{"formula": "zinc-blende CdTe", "sg": "F-43m", "case": "As on Te's site, net spin 1 μB at charge 0 and 0 μB at charge -1", "xc": "HISS", "remark": "one charge is never the lowest (negative U); such barriers missed their lab check, and real ones can be far lower", "classical capture barrier from the configuration-coordinate curves (electron capture at charge 0) [eV]": 0.29}
{"formula": "zinc-blende GaAs", "sg": "F-43m", "case": "Ir-on-Ga substitution, net spin 2 μB at charge 0 and 3 μB at charge -1", "xc": "HSE06 hybrid DFT", "remark": "the spin is unsure; such barriers missed their lab check, and real ones can be far lower", "classical capture barrier from the configuration-coordinate curves (electron capture at charge 0) [eV]": 0.24, "Marcus capture barrier (electron capture at charge 0) [eV]": 0.23, "Marcus capture barrier (hole capture at charge -1) [eV]": 0.84}
{"formula": "α-quartz GeO2", "sg": "P3121", "case": "Mg on Ge's site, net spin 0 μB at charge 0 and 1 μB at charge -1, in a metastable form at charge -1", "xc": "r2SCAN meta-GGA", "remark": "it has rearranged away from the named sites; one vibration describes it poorly; such barriers missed their lab check, and real ones can be far lower", "classical capture barrier from the configuration-coordinate curves (hole capture at charge -1) [eV]": 1.33}
{"formula": "α-quartz SiO2", "sg": "P3221", "case": "S on O's site next to interstitial Li, net spin 0 μB at charge +1 and 1 μB at charge 0", "xc": "DD-r2SCAN", "remark": "one charge is never the lowest (negative U); the pair isn't bound at some charges; one vibration describes it poorly; from an extrapolated curve; such barriers missed their lab check, and real ones can be far lower", "classical capture barrier from the configuration-coordinate curves (electron capture at charge +1) [eV]": 0.44, "Marcus capture barrier (electron capture at charge +1) [eV]": 0.31, "Marcus capture barrier (hole capture at charge 0) [eV]": 0.99}
{"formula": "GaSb-I", "case": "vacancy on the Ga sublattice, net spin 1 μB at charge -2 and 0 μB at charge -3", "xc": "r2SCAN meta-GGA", "remark": "depends on the cell's size; from an extrapolated curve; such barriers missed their lab check, and real ones can be far lower", "classical capture barrier from the configuration-coordinate curves (hole capture at charge -3) [eV]": 1.13}
{"formula": "HfZrO4", "sg": "Pc", "case": "Sr-on-Hf substitution, net spin 2 μB at charge +2 and 1 μB at charge +1", "xc": "DD-r2SCAN", "remark": "the same atoms are lower as another defect; the host also self-traps holes; from an extrapolated curve; such barriers missed their lab check, and real ones can be far lower", "classical capture barrier from the configuration-coordinate curves (hole capture at charge +1) [eV]": 0.02, "Marcus capture barrier (hole capture at charge +1) [eV]": 0.03}
{"formula": "theta-Al2O3", "case": "vacancy on the Al sublattice, on the Al site with 4 O neighbours at a mean 1.77 Å, net spin 3 μB at charge +2 and 2 μB at charge +1", "xc": "DD-r2SCAN", "remark": "the same atoms are lower as another defect; the spin is unsure; such barriers missed their lab check, and real ones can be far lower", "classical capture barrier from the configuration-coordinate curves (hole capture at charge +1) [eV]": 0.02, "Marcus capture barrier (hole capture at charge +1) [eV]": 0.04}
{"formula": "monoclinic HfO2", "case": "H interstitial defect next to a vacancy on the O sublattice, on the O site with 3 Hf neighbours at a mean 2.08 Å, net spin 1 μB at charge +2 and 0 μB at charge +1, in a metastable form at charge +1", "xc": "HISS", "remark": "one charge is never the lowest (negative U); the pair isn't bound at some charges; such barriers missed their lab check, and real ones can be far lower", "classical capture barrier from the configuration-coordinate curves (electron capture at charge +2) [eV]": 0.22, "Marcus capture barrier (electron capture at charge +2) [eV]": 0.16}
{"formula": "sphalerite ZnSe", "case": "Cu-on-Zn substitution, net spin 1 μB at charge 0 and 0 μB at charge -1", "xc": "r2SCAN meta-GGA", "remark": "such barriers missed their lab check, and real ones can be far lower", "classical capture barrier from the configuration-coordinate curves (electron capture at charge 0) [eV]": 2.01, "Marcus capture barrier (hole capture at charge -1) [eV]": 0.23}
{"formula": "3C-SiC", "sg": "F-43m", "case": "Ag on Si's site, net spin 2 μB at charge +1 and 3 μB at charge 0", "xc": "DD-r2SCAN", "remark": "such barriers missed their lab check, and real ones can be far lower", "classical capture barrier from the configuration-coordinate curves (hole capture at charge 0) [eV]": 0.13, "Marcus capture barrier (hole capture at charge 0) [eV]": 0.11}
{"formula": "wurtzite BeO", "case": "H interstitial defect, net spin 0 μB at charge +1 and 1 μB at charge 0, in a metastable form at charge +1", "xc": "r2SCAN meta-GGA", "remark": "one charge is never the lowest (negative U); one vibration describes it poorly; from an extrapolated curve; such barriers missed their lab check, and real ones can be far lower", "classical capture barrier from the configuration-coordinate curves (electron capture at charge +1) [eV]": 0.03, "Marcus capture barrier (electron capture at charge +1) [eV]": 0.00}
{"formula": "wurtzite AlN", "case": "vacancy on the N sublattice next to a Ge-on-Al substitution, net spin 0 μB at charge -2 and 1 μB at charge -3", "xc": "DD-r2SCAN", "remark": "such barriers missed their lab check, and real ones can be far lower", "classical capture barrier from the configuration-coordinate curves (electron capture at charge -2) [eV]": 0.04, "Marcus capture barrier (electron capture at charge -2) [eV]": 0.08}